First-principles data

Task: estimate the MACE-MPA-0 (machine-learned potential) result for SnGe5 [P21/m] ((001)-plane biaxial strain: +1.5%, cell clamped out of plane).
Answer: strain-induced change in total energy 4.950 meV/atom and mean biaxial stress (tension positive) 2.005 GPa

Task: estimate the GFN1-xTB (tight binding) result for SnSi2 [Pmna] (+1% uniaxial strain along [010]).
Answer: strain-induced change in total energy 0.689 meV/atom and stress along the uniaxial loading direction (positive for tension) 0.706 GPa